Computed values

Zr3AuC (space group Cmcm), neutral Zr vacancy (15-fold site), 30-atom cell | r2SCAN meta-GGA (remark: doubtful: a label or description may not fit the structure that was computed) | average outward relaxation of the first-neighbor shell around the defect 0.164 angstrom
tetragonal GaGe4La2Ni3 (space group #115) | HSE06 hybrid DFT | electronic DOS in a window of about ±0.4 eV centered on the Fermi energy 0.321 states/eV per atom